Computed values

Hf₄NbN₄(310) slab [I4/m] / r2SCAN / γ_surf 1.82 J/m^2